vacuum-separated HfO2 (010) slab containing 2 cation planes and constructed from the non-centrosymmetric orthorhombic structure (space group Pca2_1), polar axis c, with 2 × (O replaced by 2 F) on each face per 26 Å² cell
functional: r²SCAN+rVV10
remark: not checked against measurements; it may have no barrier to the lower form; only metastable; the k-mesh can miss a band edge
electron affinity from the bulk CBM, averaged over both surfaces: 5.02 eV

unsupported 6-cation-layer ZrO2 (001) slab cleaved from the antipolar Pbca phase, indexed on a 10.1 × 5.3 × 5.1 Å cell, with 2 × (O replaced by 2 F) on each face per 53 Å² cell
functional: r²SCAN+rVV10
remark: not checked against measurements; the k-mesh can miss a band edge
electron affinity from the bulk CBM, averaged over both surfaces: 4.06 eV

vacuum-separated Hf0.5Zr0.5O2 (011) slab containing 8 cation planes and constructed from the non-centrosymmetric orthorhombic structure (space group Pca2_1), polar axis c, Hf and Zr in alternate planes, at -3% biaxial strain, bare
functional: HSE06 on r²SCAN+rVV10 geometries
remark: not checked against measurements; it may have no barrier to the lower form; only metastable; the k-mesh can miss a band edge
electron affinity from the bulk CBM at the positive polar surface: 1.45 eV
E_vac − E_CBM(bulk) at the negative polar face: 3.09 eV